formula & system & theory & remark & thermodynamic threshold energy at 0 K [eV] \\
\hline
gas-phase electron-impact dissociative ionization GeCl$_4$ + e⁻ → Cl⁺ + GeCl$_3$ + 2e⁻ & - & CCSD(T)//ωB97X-D3(BJ) & not checked against measurements & 16.74 \\
gas-phase dissociative ionization e⁻ + Cu(acac)(PF3) → Cu(PF3)⁺ + acac + 2 e⁻ & acac: acetylacetonato & ωB97M-V//ωB97X-D3(BJ) & not checked against measurements & 10.83 \\
the gas-phase dissociative electron attachment e⁻ + AsFBr2 → AsFBr⁻ + Br & - & ωB97M-V//ωB97X-D3(BJ) & not checked against measurements; a ground state's spin is unsure & 1.03 \\
gas-phase EI fragmentation OsO$_3$F + e⁻ → [OsO$_2$F]⁺ + O + 2e⁻ & - & ωB97M-V//ωB97X-D3(BJ) & not checked against measurements & 13.85 \\
gas-phase ion-pair formation e⁻ + AlMe(OH)2 → Al(OH)2⁺ + CH3⁻ + e⁻ & - & CCSD(T)//ωB97X-D3(BJ) & not checked against measurements; a structure keeps a stray imaginary mode & 10.79 \\
the gas-phase ion-pair formation e⁻ + HfOI2 → HfOI⁺ + I⁻ + e⁻ & - & CCSD(T)//ωB97X-D3(BJ) & not checked against measurements & 8.06 \\
gas-phase ion-pair formation e⁻ + nPr → C2H5⁺ + CH2⁻ + e⁻ & parent molecule: propyl radical & ωB97M-V//ωB97X-D3(BJ) & not checked against measurements & 11.54 \\
gas-phase electron-impact dissociative ionization SF$_5$Cl + e⁻ → F⁺ + SF$_4$Cl + 2e⁻ & - & CCSD(T)//ωB97X-D3(BJ) & not checked against measurements & 21.35 \\